Calculated properties

Compound & Symmetry & System & Theory & Remark & Result \\
\hline
bare (110) surface of RuO$_{2}$ & - & ordered monolayer of the phosphonic acid C12H27O3P (R-PO(OH)2 → RPO3H* + H*, R = dodecyl, H* on a surface anion), 2-molecule cell, 5.1 molecules/nm² & optB88-vdW on rev-vdW-DF2 geometries & not checked against measurements; r2SCAN+rVV10's magnetism here may be an artefact; not every molecule is bonded to the surface; protons moved, so the layer isn't quite the equation's product; without spin, though the layer may be magnetic & grafting energy per molecule from the vapour onto the ungrafted surface (favourable when negative) -3.88 eV \\
amorphous oxide with a metal composition of In:Ga:Zn = 1:4:1 & - & Ga atom (neighbours O at 1.85, 1.89 and 1.93 Å; H at 1.55 Å; nearest metal Zn at 3.10 Å; 1.55 Å from the defect) at an O vacancy holding two H (charge 0; as two H on metals; the missing O was bonded to 2 Ga and 1 Zn; nearest metals Ga at 1.8 Å, Ga at 2.4 Å, Zn at 2.6 Å, Ga at 3.0 Å and Ga at 3.6 Å) & LAK on r2SCAN geometries & such values missed their lab check; a learned potential made the glass; includes a lasting rearrangement of the glass & C_Q(⁷¹Ga) -28.7 MHz; quadrupole asymmetry parameter η 0.46 \\
O vacancy with one H inside, in amorphous InSiO (cation ratio In:Si = 5:1) & - & site average & HSE06 (relaxed in HSE06) + transition-state theory with r2SCAN prefactors & a learned potential made the glass; not checked against measurements; in r2SCAN it would probably ionise first at some sites & log10 of the jump rate in Hz at 100 °C, lowest-barrier H hop between metal neighbours, charge state +1 -4.9; log10 of the jump rate in Hz at 250 °C, lowest-barrier H hop between metal neighbours, charge state +1 0.3; log10 of the jump rate in Hz at 400 °C, lowest-barrier H hop between metal neighbours, charge state +1 3.2 \\
free-standing (101) slab of polar orthorhombic (Pca21) Hf$_{0.5}$Zr$_{0.5}$O$_{2}$ with 6 cation layers & - & [001] polar axis, Hf and Zr on alternating atomic planes, coverage per 37 Å² of 1 OH⁻ (positive face) and 1 H⁺ (negative face) & one-shot HSE06 on r2SCAN+rVV10 orbitals and geometries & not checked against measurements; the bare film is only metastable & ΔE$_{rxn}$ per pair of charges added to the faces (clean-slab reference, H$_{2}$O consumed, exothermic if negative) -2.331 eV \\
bare Ta(110) & - & ordered monolayer of the thiol C18H38S (R-SH → RS* + ½ H2, R = octadecyl), 5.21 molecules per nm², 2 per cell & BEEF-vdW on rev-vdW-DF2 geometries & this kind of calculation missed its lab check; such changes were mostly too negative & coating-induced work function change -2.53 eV \\
m-zirconia & - & carbon interstitial defect, spin state with total moment 1 μB for defect charge -3 and 0 μB for defect charge -4, metastable form of the defect at charge -4 & HISS & one charge is never the lowest (negative U); the same atoms are lower as another defect; such barriers missed their lab check, and real ones can be far lower & classical electron trapping barrier from configuration-coordinate potential energy curves, defect charge -3 before capture 0.01 eV; Marcus barrier for electron capture in charge state -3 0.02 eV \\
polar orthorhombic (Pca21) ZrO2 with Tb on 12.5% of the cation sites and compensating vacancies on 3.12% of the O sites & - & stress-free, one quasi-random Zr28Tb4O62 cell, single domain, axis 1 the long one and 3 along the polarization as counted from fluorite & DFT-LDA & not checked against measurements; a more distorted form of the stress-free polar phase is lower & stiffness tensor element c$_{11}$ 325 GPa; stiffness tensor element c$_{22}$ 374 GPa; stiffness tensor element c$_{33}$ 385 GPa; stiffness tensor element c$_{23}$ 144 GPa; stiffness tensor element c$_{13}$ 135 GPa; stiffness tensor element c$_{12}$ 156 GPa \\
lone Hf ad-atom on Ti(0001) & - & - & GGA-PBEsol & the program warned about an electronic state & shortest distance to an Ti atom at the transition state of the lowest-barrier hop 2.43 angstrom; height above the topmost atom of the clean surface at the saddle point of the lowest-barrier hop 1.90 angstrom; Hirshfeld spin moment (absolute value) of the diffusing adatom at the top of the lowest hopping barrier 0.10 μ_B \\
HfSSe(Se-Hf-S)/SnS$_{2}$ in AbC BcA stacking, HfSSe on top and its atoms listed from the bottom & - & stacking listed bottom to top, anions in uppercase, layers strained to a common in-plane lattice constant & optB86b-vdW & not checked against measurements & electrostatic potential offset between vacuum plateaus (top minus bottom) 112.1 mV; interlayer shear mode (SM) frequency for rigid layers 14.1 cm^-1; ω$_{LBM}$ (rigid layers) 31.2 cm^-1 \\
ZrSiO4 & I41/amd & interstitial H next to interstitial H, charge -1, spin 1/2, about C1 symmetry, nucleus: H with 1 H at 0.74 Å and 1 Zr at 2.29 Å, part of the defect, 2.74 Å from the atom with the most spin & DD-PBE0 on HSE06 geometries & this charge is never the stable one & isotropic ¹H HFCC a$_{iso}$ 20.9 MHz; electron–nuclear dipolar coupling A$_{dip}$ of ¹H (A∥ = A$_{iso}$ + 2A_dip) -3.61 MHz; integrated spin magnetization in the atom's Voronoi volume 0.030 electrons \\
Langmuir–Hinshelwood step Zn(C$_{2}$H$_{5}$)$_{2}$* + WCl$_{5}$* → Zn(C$_{2}$H$_{5}$)$_{2}$Cl* + WCl$_{4}$* on W(110) & - & - & RPBE//rev-vdW-DF2 & this method puts whole depositions too far uphill; a bond is so stretched that an adsorbate may be little more than its pieces & surface reaction energy ΔE, each adsorbate in its own cell 0.49 eV \\
amorphous gallium-zinc oxide (1:5 Ga:Zn) & - & O atom (bonded to 4 Zn; to 5 Zn without the defect; 3.16 Å from the defect) at an O vacancy (charge +2; the missing O was bonded to 1 Ga and 2 Zn; nearest metals Ga at 2.4 Å, Zn at 2.7 Å, Zn at 2.7 Å, Zn at 2.7 Å and Zn at 2.8 Å) & HSE06 on r2SCAN geometries & such values missed their lab check; a learned potential made the glass & ¹⁷O quadrupolar coupling constant C_Q 4.81 MHz \\
interstitial C defect in the near-interface region of an Al$_{2}$O$_{3}$/4H-SiC(0001) stack & - & 3.6 Å into the 4H-SiC from interface 2, the C face, (000-1), of 4H-SiC against Al2O3, bonded to 1 C + 3 Si at charge +2, bonded to 1 C + 3 Si at charge -2, Fermi level at the VBM of 4H-SiC, against graphite & HISS & one site in one model; not converged with the cell's size; not checked against measurements & formation energy of the 0 charge state 3.87 eV \\
amorphous HfO$_{2}$ with 15.1 HF nm⁻² adsorbed on the clean surface & - & removal of one surface atom as H2O(g), 1.20 nm² surface cell & HSE06//r2SCAN+rVV10 & not checked against measurements; a rebuilt layer, which a real surface needn't reach; an upper bound; one patch of a glass that a learned potential made & E$_{rem}$, lowest value among the sites found, any ligands sourced from the surface 0.76 eV \\
wet-etch step in which HF$_{2}$⁻, with NH$_{4}$⁺ present, breaks the Si-Si bond of Si(OH)F-Si on an edge of a ten-atom silicon cluster terminated by H (cluster model of the (100) Si face), in aqueous solution & - & extra explicit H2O: 3, etchant: 1 mol/L, preassociated, mechanism: associative & ωB97M-V/SMD//B3LYP-D4 & this method missed its lab check & electronic energy of the product complex relative to the isolated reactants -178.2 kJ/mol \\
wurtzite AlN & P63mc & Ge on Al's site next to S on N's site, charge -1, spin 1/2, about Cs symmetry, nucleus: N with 4 Al at 1.86 to 1.92 Å, 3.11 Å from the atom with the most spin, mean of 2 alike & r2SCAN on HSE06 geometries & - & C$_{Q}$(¹⁴N) 0.27 MHz; integrated spin magnetization in the atom's Voronoi volume 0.021 electrons \\
initially bare tetragonal SrTiO3(001), TiO2-ended, after replacing 9.9 O per nm² by S & - & reaction O(surface) + 1/2 S2(g) → S(surface) + 1/2 O2(g), 1.21 nm² cell & rev-vdW-DF2//r2SCAN+rVV10 & not checked against measurements; a rebuilt layer, which a real surface needn't reach & mean energy change of the reaction on going from zero to this coverage 1.81 eV \\
shorted Pt(111)/w-Al$_{0.67}$Sc$_{0.33}$N(0001)/W(110) stack, listed bottom/film/top & - & 8 cation planes thick, ordered alloy with zigzag chains of the rarer cation, fcc Pt and bcc W strained to fit the film, abrupt single-domain model, at the top electrode & PBEsol on r2SCAN+rVV10 geometries & the same calculation in r2SCAN+rVV10 missed its lab check; an electrode reconstructed; includes any change in the interface's bonding & electron barrier with polarization pointing away from the electrode minus that with it pointing toward the electrode -0.37 eV \\
gaseous IrOF2 & - & name: difluorooxoiridium & binary-encounter-Bethe (BEB) theory on G0W0 levels//ωB97X-D3(BJ) & not checked against measurements & peak value of the total electron ionisation cross-section Q$_{ion}$ 9.11 Å²; peak position of the electron-impact ionization cross section 100 eV \\
O vacancy near the Al$_{2}$O$_{3}$/As-terminated GaAs(001) interface & - & located 2.5 Å into the amorphous Al$_{2}$O$_{3}$ film from interface 1, the upper As-terminated (001) GaAs surface, bonded to 3 Al atoms & TASK & one site in one model; one charge is only metastable; the same calculation in HSE06 missed its lab check & ε(+1/0) − E$_{VBM}$, GaAs -0.90 eV \\
4H-silicon carbide & - & arsenic atom occupying a silicon lattice site paired with a boron atom occupying a carbon lattice site, 4H polytype, charge +1, spin 1/2, on the quasi-cubic site of C and the quasi-cubic site of Si, about C1 symmetry, nucleus: B with 3 Si at 1.93 to 2.00 Å and 1 As at 1.94 Å, part of the defect and with the most spin & HSE & probably depends on the cell's size & boron-11 quadrupole coupling constant (QCC) -1.60 MHz; η 0.51; integrated spin magnetization in the atom's Voronoi volume 0.291 electrons; PAW-sphere s spin population of the atom 0.009 electrons; p contribution to the site's PAW-sphere spin magnetisation 0.171 electrons \\
GaP & F-43m & recoiling P atom, bonded to 4 Ga, 144-atom cell at 0 K, kicked about 3° off [-1-1-1], 3° from pointing at a bonded neighbour, on a line that passes 0.1 Å from the Ga atom 2.4 Å ahead & r2SCAN molecular dynamics & the pseudopotentials are a few % off in the closest collision & maximum excursion d$_{max}$ of the primary knock-on atom (PKA) following a recoil of 13.1 eV 1.86 angstrom; maximum excursion d$_{max}$ of the primary knock-on atom (PKA) following a recoil of 14.3 eV 1.93 angstrom \\
the reaction Ru(cymene)(tmm)* → Ru(tmm)* + cymene* on Ru(0001) precovered with 1.9 tmm per nm² & - & 1.59 nm² cell, cymene: p-cymene, tmm: trimethylenemethane & harmonic transition-state theory on rev-vdW-DF2 & this method missed its lab check on clean surfaces' barriers; DFT didn't follow the whole path; may be too fast, as any rise to the separated fragments isn't counted & log10 of the forward rate constant in s⁻¹ at 200 °C -1.6; log10 of the forward rate constant in s⁻¹ at 300 °C 1.1; log10 of the forward rate constant in s⁻¹ at 400 °C 2.9; log10 of the reactive sticking probability at 300 °C, assuming no blocking by the layer -8.7 \\
reaction of 5 Mo(CO)₆ with one Si₃H₈, both gaseous, to give solid Mo₅Si₃ plus 30 CO and 4 H₂ in the gas phase & - & - & RPBE//rev-vdW-DF2 & this method missed its lab check, putting depositions too far uphill & ΔE$_{el}$ for the reaction 19.45 eV; reaction free energy ΔG(T = 200 °C, p$_{i}$ = 1 bar for each gas) -0.77 eV; reaction free energy ΔG(T = 300 °C, p$_{i}$ = 1 bar for each gas) -4.61 eV; reaction free energy ΔG(T = 400 °C, p$_{i}$ = 1 bar for each gas) -8.39 eV \\